Computed values

Ti3Co2Pd2As4 [Pm, no. 6], neutral V_Pd defect (10-fold site), 33-atom host supercell
functional: r2SCAN
average DOS within approximately ±0.4 eV of the Fermi level: 0.645 states/eV per atom

ordered TaTe0.75S1.25 [Pm, no. 6]
functional: PET-OMAD-S (machine-learned potential)
remark: doubtful: it includes the strain energy of another functional's geometry
formation energy: -0.8 eV atom⁻¹

Zr8CN2 [C2/m, no. 12], (001) face, film thickness 4.9 Å
functional: PBEsol
average DOS within approximately ±0.2 eV of the Fermi level: 1.125 states/eV per atom

keatite (silicon(IV) oxide), neutral V_O defect (site 1 of 3), 36-atom host supercell, Si-rich regime
functional: r2SCAN
defect formation energy: 1.3 eV

HgTeCl [P-1]
functional: r²SCAN+D3(BJ)
average volume per atom: 31 Å^3/atom

MgPb3Sn2S6 [P3m1, no. 156], Ag_Pb defect (site 1 of 3), on 1 of 9 sublattice sites
functional: PBEsol
substitutional energy: 1.2 eV

BaIr2B2 [I4/mmm, no. 139]
functional: OFR2
average DOS within approximately ±0.2 eV of the Fermi level: 0.249 states/eV per atom

SrCu3Si2 [P6_3/mmc, no. 194], (10-10) face, film thickness 10.4 Å
functional: HSE06
work function φ: 3.9 eV

BeP2 (beryllium diphosphide) [C2/c, no. 15], (001) face, film thickness 11.2 Å
functional: HSE06
calculated E_gap: 1.3 eV

RuPtNi2Al2 [P4mm, no. 99]
functional: PET-OMat-S (machine-learned potential)
bulk modulus B: 189 GPa

Ti2GaN [P63/mmc], Nb substituting for Ti, 1 in 16
functional: r²SCAN+SOC
average DOS within approximately ±0.4 eV of the Fermi level: 0.415 states/eV per atom

InGaAsSb [Cm], (010) surface, 6.5 Å film
functional: PBEsol
surface energy γ: 0.5 J/m^2

MoTe2 (molybdenum(IV) telluride) [P-6m2, no. 187], nanosheet, 4L
functional: HSE06
remark: doubtful
electron band mass: 0.46 mₑ

TaNb2MoS8 [P-6m2], neutral S vacancy (site 4 of 4), 48-atom cell, from the pure elements
functional: MACE-MPA-0 (machine-learned potential)
remark: doubtful: it includes the strain energy of another functional's geometry
defect formation energy: 2.5 eV

TiIrPt2 [P4/mmm, no. 123], neutral Ti_Pt defect, supercell size: 32 atoms, reference: pure elements
functional: r2SCAN
defect formation energy: -0.5 eV

MgYAl4, slab model of the (100) surface, ~9 Å slab cut parallel to the {11-20} planes of the hexagonal parent structure
functional: HSEsol
work function φ: 4.1 eV